[PBEsol ΔSCF on r²SCAN+rVV10 geometries] fluorinated wurtzite ZnO(10-10), with 11.9 F per nm², Br atom (bonded to 2 Zn of the surface; accepting an H bond from O) of reacted HBr (split into Br (on Zn) and H (on O)), coverage 0.75 per nm² (remark: not checked against measurements; the surface is metastable, as it has a lower form; other products may be lower): ΔBE(Br 3d5/2) vs. Br bonded to H in HBr(g) = -2.02 eV